DFT results

YScN2 in #123, (110)-oriented surface, 9.4-Å-thick slab
functional: DFT-HSE06
ionization energy: 3.7 eV

Hf4TiC2N3 in Cm, neutral Ti-on-Hf antisite (site 3 of 4), 30-atom cell
functional: DFT-PBEsol
electronic density of states near the Fermi level (within about 0.4 eV): 0.263 states/eV per atom

wurtzite GaN, (10-10)-oriented surface, 11.0-Å-thick slab
functional: Tersoff (force field)
surface energy per unit area: 1.8 J m⁻²

SnGe6Pb in P3m1, Bi substituting for Ge (site 4 of 6), 1 in 24
functional: PW91
electronic density of states near the Fermi level (within about 0.4 eV): 0.182 states/eV per atom